* cubic perovskite AgMgF3 (Pm-3m): r2SCAN CBM effective mass 0.48 m_e
* Ga2CoHf (I4mm, no. 107): r2SCAN Fermi-level DOS projected onto Hf 5d orbitals (per eV per Hf atom) 0.44, Fermi-level DOS projected onto Co 3d orbitals (per eV per Co atom) 0.74, Fermi-level DOS projected onto Ga 4s orbitals (per eV per Ga atom) 0.012, Fermi-level DOS projected onto Ga 4p orbitals (per eV per Ga atom) 0.18